Calculated properties

| crystal | case | theory | remark | isotropic ⁹¹Zr HFCC [MHz] |
|---|---|---|---|---|
| baddeleyite (zirconium(IV) oxide) | calcium–fluorine defect pair (Ca_Zr–F_O), charge 0, spin 1/2, on the O site with 3 Zr at a mean 2.09 Å, about C1 symmetry, nucleus: Zr with 7 O at 2.04 to 2.35 Å, 2.06 Å from the atom with the most spin | DD-PBE0 on HSE06 geometries | this charge is never the stable one; the isotropic part is numerically unsure by about 3 MHz; the isotropic part lacks core polarization | 15.6 |